Simulation summary

Q: What does r2SCAN+rVV10 give for C₆H₁₆N₆O₁₀Zn [No. 15]?
A: The electrons per atom (filled shells, N 2p) is 4.2, the band centre from the valence band top (filled shells, N 2p) is -4.86 eV, the electrons per atom (filled shells, H 1s) is 0.5 and the band centre from the valence band top (filled shells, H 1s) is -7.29 eV.